DFT results

crystal	space group	system	method	remark	result
M'-YTaO4	P2/c	Sb substituting for Ta, 1 in 4	PBEsol	-	substitution energy 5.36 eV
Pu2Ni2Sn(100) surface	No. 127	thickness t = 3.5 Å	r²SCAN	not the ground state	mean density of states in a window of roughly ±0.2 eV centred on E_F 1.020 states/eV per atom; degree of spin polarisation around E_F 52.47 %
WPt3Ni	-	(010) film, about 14 Å thick (on the ordered crystal's own axes), with Pd for the outermost Pt	r²SCAN	-	computed band gap 0.00 eV
Fe2RhPd	P4/mmm	-	PBEsol	-	mean density of states in a window of roughly ±0.4 eV centred on E_F 0.874 states/eV per atom; largest local spin magnetic moment μ_spin 2.876 μ_B
HgSnSe(11-20) surface	No. 156	thickness t = 4.1 Å	PBEsol	-	IP 4.70 eV
Ba2CuWO6	No. 139	-	r2SCAN+D3(BJ)-ATM	-	largest local spin magnetic moment μ_spin 0.712 μ_B
CaPb4Te4Se	I4/m	-	PET-OMat-S (machine-learned potential)	-	volume per atom 33.9 Å³/atom
Sr2Zn4GeSi3	No. 115	point defect Al_Si (4-fold site), substituted fraction x = 1/12	r²SCAN	doubtful	mean density of states in a window of roughly ±0.4 eV centred on E_F 0.180 states/eV per atom
MgIn8	I4/mmm	Sn substituting for Mg, 1 in 4	SOGGA	-	mean density of states in a window of roughly ±0.4 eV centred on E_F 0.467 states/eV per atom
Ca2SnSe4	No. 55	-	PBEsol	doubtful: the gap is so narrow that the bands may be crossed or inverted	computed band gap 0.04 eV
Ga2AlN2As	No. 6	neutral point defect V_N (site 4 of 4), supercell size: 24 atoms	PBEsol	-	mean density of states in a window of roughly ±0.4 eV centred on E_F 0.163 states/eV per atom
Pd5AuAl6(001) surface	No. 10	thickness t = 13.0 Å	HSEsol	-	work function 4.93 eV
Sr2CN2F2(11-20) surface	No. 164	thickness t = 10.0 Å	r2SCAN+SOC	-	surface energy γ 0.62 J/m^2
Au5Cu	No. 123	-	HSE06	-	computed band gap 0.00 eV
MnGe2	No. 140	point defect Sb_Ge, substituted fraction x = 1/16	r²SCAN	-	mean density of states in a window of roughly ±0.4 eV centred on E_F 0.438 states/eV per atom; degree of spin polarisation around E_F -21.35 %; total spin magnetic moment of the cell 15.37 μ_B; largest local spin magnetic moment μ_spin 2.300 μ_B
CsHg2GaTe4	No. 23	-	PBEsol	-	CBM effective mass 0.21 m₀
ordered Mg0.75Zn0.25La	No. 123	neutral point defect V_Zn, 32-atom supercell, referenced to the pure elements	PBEsol	-	energy of formation 1.26 eV
Zr4NiC3	P63/mmc	-	r²SCAN	-	lattice constant a 3.341 Å; lattice parameter c 23.50 Å
CuAg3Bi2O6	Pc	-	r²SCAN	-	CBM effective mass 1.86 m₀
MnAsS4	-	point defect Si_As in a sheet, substituted fraction x = 1/6	HSE06	-	mean density of states in a window of roughly ±0.4 eV centred on E_F 0.147 states/eV per atom; degree of spin polarisation around E_F 1.70 %; total spin magnetic moment of the cell 14.01 μ_B; largest local spin magnetic moment μ_spin 3.220 μ_B
HfGe2(0001) surface	No. 180	thickness t = 7.0 Å	HSEsol	doubtful: it includes the strain energy of another functional's geometry	surface energy γ 1.88 J/m^2
Ti2TaNbN4	No. 139	point defect C_N (next to 1 Nb, 1 Ta and 4 Ti), substituted fraction x = 1/20	r2SCAN+SOC	doubtful: it includes the strain energy of another functional's geometry	substitution energy 1.03 eV
ZrTiPd2Cu2In2	No. 115	point defect Sc_Zr, substituted fraction x = 1/4	N12	-	substitution energy -0.22 eV
InCu3Ga4O8	No. 25	neutral point defect V_Cu (site 1 of 3), 32-atom supercell, referenced to the pure elements	r2SCAN+D3(BJ)	-	energy of formation 1.24 eV